First-principles data

crystal & space group & case & functional & remark & result \\
\hline
HfO2 & No. 137 & - & DFT (PBEsol) & doubtful & mean nearest-neighbour distance 2.051 Å; min. internuclear distance 2.051 Å \\
ZrV2N3 & P-3m1 & (10-10) surface, 5.2 Å film & DFT (r2SCAN) & - & mean nearest-neighbour distance 1.903 Å; slab thickness between the outermost nuclei 4.188 Å; min. internuclear distance 1.844 Å \\
VS2 & No. 136 & (1 0 0)-oriented surface, 8.5 Å thick film & DFT (PBEsol) & - & mean nearest-neighbour distance 2.241 Å; slab thickness between the outermost nuclei 8.206 Å; min. internuclear distance 2.205 Å \\
CaBe2Ge2-type LaNi2As2 & - & (1 0 0)-oriented surface, 6.3 Å thick film & DFT (PBEsol) & - & mean nearest-neighbour distance 2.472 Å; slab thickness between the outermost nuclei 4.714 Å; min. internuclear distance 2.287 Å \\
PtSeTe & No. 156 & two-dimensional (2D) nanosheet, 1 monolayer & PBE+D3(BJ) & - & mean nearest-neighbour distance 2.596 Å; distance between the outermost atomic planes 2.732 Å; a-axis length 3.844 Å \\
Bi2SeTe2 & R3m & sheet, 3 layers & rev-vdW-DF2 & - & mean nearest-neighbour distance 3.042 Å; distance between the outermost atomic planes 27.50 Å; average interlayer spacing 10.03 Å \\
ScAgGe & - & thin (10-10)-oriented layer, about 8 Å thick, orientation given in the ordered crystal's axes, with gold in place of the outermost silver & DFT (PBEsol) & - & mean nearest-neighbour distance 2.655 Å; distance between the outermost atomic planes 6.385 Å; nearest-neighbor distance between a substituted site and the rest of the film 2.567 Å \\
HfNbC2 & P-6m2 & (11-20) surface, 6.4 Å film & DFT (PBE) & - & mean nearest-neighbour distance 2.141 Å; slab thickness between the outermost nuclei 4.847 Å; min. internuclear distance 2.061 Å \\
ordered Mg0.5Zn0.5O & No. 160 & (11-20)-oriented surface, 9.7 Å thick film & DFT (PBEsol) & - & mean nearest-neighbour distance 1.926 Å; slab thickness between the outermost nuclei 8.104 Å; min. internuclear distance 1.848 Å \\
Al3Zn & No. 221 & (1 1 1)-oriented surface, 13.9 Å thick film & DFT (PBE) & - & mean nearest-neighbour distance 2.828 Å; slab thickness between the outermost nuclei 11.76 Å; min. internuclear distance 2.818 Å \\
LiC6 & No. 191 & (10-10)-oriented surface, 7.5 Å thick film & DFT (PBEsol) & - & mean nearest-neighbour distance 1.485 Å; slab thickness between the outermost nuclei 6.102 Å; min. internuclear distance 1.292 Å \\
MgCdHgTe3 & Imm2 & (010) surface, 6.9 Å film & DFT (r2SCAN) & - & mean nearest-neighbour distance 2.779 Å; slab thickness between the outermost nuclei 5.077 Å; min. internuclear distance 2.732 Å \\
ordered Mg0.5Zn0.5Te & No. 156 & (11-20)-oriented surface, 6.7 Å thick film & DFT (PBE) & - & mean nearest-neighbour distance 2.669 Å; slab thickness between the outermost nuclei 4.932 Å; min. internuclear distance 2.601 Å \\
Li2CdSnGe2 & No. 160 & (11-20)-oriented surface, 4.5 Å thick film & DFT (PBEsol) & - & mean nearest-neighbour distance 2.659 Å; slab thickness between the outermost nuclei 2.811 Å; min. internuclear distance 2.604 Å \\
ordered Cs0.5Rb0.5I & - & thin (11-20)-oriented layer, approx. thickness: 11 Å, orientation: {110} (parent cubic basis), substitution: Na for outermost Rb & DFT (PBE) & - & mean nearest-neighbour distance 3.401 Å; distance between the outermost atomic planes 8.116 Å; nearest-neighbor distance between a substituted site and the rest of the film 3.193 Å \\
ZrNb3C2N2 & No. 156 & (11-20)-oriented surface, 7.7 Å thick film & DFT (PBEsol) & - & mean nearest-neighbour distance 2.113 Å; slab thickness between the outermost nuclei 6.343 Å; min. internuclear distance 2.011 Å \\
Cu2O & No. 224 & (1 1 1)-oriented surface, 4.9 Å thick film & DFT (PBEsol) & - & mean nearest-neighbour distance 1.823 Å; slab thickness between the outermost nuclei 3.936 Å; min. internuclear distance 1.803 Å \\
TlPbI3 & No. 63 & (1 1 0)-oriented surface, 8.7 Å thick film & DFT (r2SCAN) & - & mean nearest-neighbour distance 3.124 Å; slab thickness between the outermost nuclei 7.514 Å; min. internuclear distance 3.005 Å \\
PtPdSi2 & No. 31 & (1 0 0)-oriented surface, 5.3 Å thick film & DFT (PBE) & - & mean nearest-neighbour distance 2.406 Å; slab thickness between the outermost nuclei 3.374 Å; min. internuclear distance 2.389 Å \\
Ga2AlP2Sb & No. 156 & (11-20)-oriented surface, 4.0 Å thick film & DFT (PBEsol) & - & mean nearest-neighbour distance 2.347 Å; slab thickness between the outermost nuclei 3.052 Å; min. internuclear distance 2.285 Å \\
ordered InP0.6As0.4 & No. 119 & (1 0 0)-oriented surface, 6.4 Å thick film & DFT (PBE) & - & mean nearest-neighbour distance 2.598 Å; slab thickness between the outermost nuclei 4.888 Å; min. internuclear distance 2.555 Å \\
LiAg2 & No. 164 & (0001)-oriented surface, 6.8 Å thick film & DFT (PBE) & - & mean nearest-neighbour distance 2.732 Å; slab thickness between the outermost nuclei 4.294 Å; min. internuclear distance 2.732 Å \\
WS2 & No. 194 & two-dimensional (2D) nanosheet, 2 monolayers & PBE+D3(BJ) & - & mean nearest-neighbour distance 2.409 Å; distance between the outermost atomic planes 9.237 Å; average interlayer spacing 6.085 Å \\
MnNiZn2 & No. 123 & (1 1 0)-oriented surface, 7.4 Å thick film & DFT (LDA) & - & mean nearest-neighbour distance 2.432 Å; slab thickness between the outermost nuclei 5.700 Å; min. internuclear distance 2.386 Å \\